RPBE//rev-vdW-DF2 gives the reaction TiHCpCl2* → TiCpCl2* + H* on Al-terminated Al3Ti(110) an activation barrier from the adsorbed reactant of 0.50 eV.
ωB97X-D3(BJ) gives gaseous WOCl4(NHMe2)⁺ (doublet, in loosely held pieces, cation of: tetrachloro(dimethylamine)oxotungsten) a Hirshfeld charge on the W atom of 0.70 e, a Hirshfeld charge on the O atom of -0.20 e, a least positive Hirshfeld charge on one Cl atom of -0.15 e, a most positive Hirshfeld charge on one Cl atom of -0.02 e, a Hirshfeld spin population on the W atom of 0.00 and a Hirshfeld spin population on the O atom of 0.00.
transition-state theory on r²SCAN+rVV10 predicts that the reaction AlEt3 → AlEt2* + Et* (AlEt3 = triethylaluminium) at a full inhibitor layer of aniline (bound by aniline → C6H6N* + ½ H2; 1.9 per nm²) on Ru (0001), bare (A = 1.57 nm², P = 10 Pa) (remark: not checked against measurements; from a constrained structure, not a true saddle; with estimated vibrations) has a Arrhenius activation energy of the reaction from the adsorbed state (250 °C) of 0.59 eV, a log10 of the prefactor of the reaction from the adsorbed state in s⁻¹ (250 °C) of 13.0, a log10 of the rate constant of the reaction from the adsorbed state in s⁻¹ (250 °C) of 7.4, a log10 of the reverse rate constant in s⁻¹ (250 °C) of -0.2 and a log10 of the reaction probability per collision (250 °C) of 0.0.
rev-vdW-DF2 gives the reaction CF3C(O)2CHC(CF3)O* → hfac* + O* on Rh(211) (hfac: hexafluoroacetylacetonate) (remark: this method missed its lab check) an activation barrier from the adsorbed reactant of 0.41 eV.
HSE06 on r²SCAN geometries predicts that interstitial H (charge 0; with a neutral H atom or a hole on O) in Ga-Zn-O in the amorphous phase (Ga:Zn at. ratio 2:1) (remark: not checked against measurements; a learned potential made the glass; such forms are almost never the stable ones; some sites aren't minima in HSE06) has a standard deviation of the whole ESR pattern from In, Ga and H hyperfine splittings (mean over 4 sites) of 16.2 mT, a standard deviation of the whole ESR pattern from In, Ga and H hyperfine splittings (lowest of 4 sites) of 9.4 mT, a standard deviation of the whole ESR pattern from In, Ga and H hyperfine splittings (highest of 4 sites) of 18.7 mT and a scatter (1σ) of the standard deviation of the whole ESR pattern from In, Ga and H hyperfine splittings (over 4 sites) of 4.5 mT.
r²SCAN predicts that an In atom (bonded to 6 O; 3.59 Å from the defect) at an O vacancy holding two H (charge +2; as one H on metal and a hydroxyl; the missing O was bonded to 1 In, 1 Ga and 1 Zn; nearest metals Zn at 1.9 Å, In at 2.1 Å, Ga at 2.7 Å, Zn at 3.4 Å and Zn at 3.4 Å) in low-density a-InGaZnO4 (ρ = 5.53 g/cm³) (remark: not checked against measurements; a learned potential made the glass; without the cell's charged background, about 0.2 eV higher per unit of positive charge; with the core hole its sign may differ) has an initial-state In 1s binding-energy shift (relative to its element's mean in the defect-free film) of -0.12 eV and an initial-state In 1s binding-energy shift (relative to the same atom without the defect) of 0.11 eV.
optB88-vdW//rev-vdW-DF2 gives *CHCHC(CHC)CHCH + *O → *CHCHC(CHC)CHC + *OH on Co(0001) (remark: not checked against measurements) a reaction energy (each species adsorbed separately) of 0.30 eV.
PBEsol on rescaled RPBE geometries predicts that C bound to a monovacancy in Ni (Fm-3m) (ferromagnetic host, carbon adjacent to 6 nickel atoms, counting the energy to form the vacancy, supplied by CH4 giving off H2) (remark: not checked against measurements) has a solution energy (without zero-point energy) of 3.35 eV and a solution energy (with zero-point energy from RPBE) of 2.82 eV.
GGA-PBEsol predicts that one adsorbed cobalt atom at a step with a triangular microfacet (B type) on the (111) surface of aluminum (remark: the same calculation in r2SCAN+rVV10 missed its lab check on barriers; the adatom is metastable, as it's lower once it enters or rearranges the surface; it may sink or react before it hops) has a hopping barrier on the upper terrace of 0.265 eV, a hopping barrier along the step's foot of 0.416 eV, a barrier for descending the step by a hop, from its upper edge of 0.626 eV, a Ehrlich-Schwoebel barrier by a hop (descent saddle less terrace saddle) of 0.361 eV, a barrier for descending the step by exchange, from its upper edge of 0.196 eV and a Ehrlich-Schwoebel barrier by exchange (descent saddle less terrace saddle) of -0.070 eV.
r²SCAN ΔSCF gives an O atom (neighbours In at 2.06 Å (which has 6 O), In at 2.09 Å (5 O), In at 2.11 Å (6 O); 2.67 Å from the defect) at an O vacancy holding one H (charge -1; as H on metal; the missing O was bonded to 3 In; nearest metals In at 1.9 Å, In at 2.0 Å, In at 2.4 Å, In at 2.7 Å and Zn at 4.0 Å) in amorphous In-Zn oxide (In:Zn = 5:1) (remark: not checked against measurements; a learned potential made the glass; the structure isn't a minimum in HSE06; it may ionize in a larger cell; metals trap two of the electrons, and in HSE06 such forms are almost never as stable as charge +1; without the cell's charged background, about 0.2 eV higher per unit of positive charge) a core-level O 1s binding-energy shift (relative to its element's mean in the defect-free film) of -0.93 eV.
r²SCAN+rVV10 gives single Hf atom on freestanding pristine monolayer 1H-WSe2 (adsorption site, 81-atom periodic sheet) a highest filled level relative to the vacuum (on the atom's side) of -3.86 eV and a lowest empty level relative to the vacuum (on the atom's side) of -3.55 eV.
r²SCAN gives GaAs:Mg (F-43m, N_Mg = 6.9×10²⁰ cm⁻³, 3.12% of Ga sites) (neutral dopants in a periodic supercell, undoped r2SCAN lattice parameters) (remark: not checked against measurements) a theoretical change in the band gap from the dopants' lattice strain alone of -0.037 eV.
RPBE//rev-vdW-DF2 gives the reaction SiClI2* → SiI2* + Cl* on Co/Si-terminated CoSi(100) an activation barrier from the adsorbed reactant of 0.57 eV.
ωB97X-D3(BJ) gives gaseous GaF2Cl⁻ (doublet, anion of: chlorodifluorogallium) a harmonic wavenumber (mode 1 of 6 in ascending order) of 135 cm-1, a harmonic wavenumber (mode 2 of 6 in ascending order) of 167 cm-1, a harmonic wavenumber (mode 3 of 6 in ascending order) of 206 cm-1, a harmonic wavenumber (mode 4 of 6 in ascending order) of 322 cm-1, a harmonic wavenumber (mode 5 of 6 in ascending order) of 562 cm-1 and a harmonic wavenumber (mode 6 of 6 in ascending order) of 568 cm-1.
PBEsol ΔSCF on r²SCAN geometries gives a Ge_{N} center in beta-Si3N4 (P6_3/m) (charge -1, on the N site with 3 Si at 1.73 to 1.74 Å, atom: Si with 3 N at 1.75 to 1.77 Å and 1 Ge at 2.21 Å, 1.8 Å from the defect) (remark: such values missed their lab check; the frozen core may make Si's shifts 10 to 20% too large) a core-level Si 2p binding-energy shift (relative to the perfect crystal) of -1.74 eV.
r²SCAN gives an O atom (bonded to 2 In, 1 Ga and 1 Zn; 3.32 Å from the defect) at interstitial H (charge +1; as a hydroxyl; nearest metals Zn at 2.2 Å, Zn at 2.5 Å, In at 2.6 Å, In at 2.7 Å and Ga at 2.9 Å) in amorphous InGaZnO_x (In/Ga/Zn molar ratio 5/1/6) (remark: not checked against measurements; a learned potential made the glass; without the cell's charged background, about 0.2 eV higher per unit of positive charge; with the core hole its sign may differ) an initial-state O 1s binding-energy shift (relative to its element's mean in the defect-free film) of 0.34 eV and an initial-state O 1s binding-energy shift (relative to the same atom without the defect) of 0.05 eV.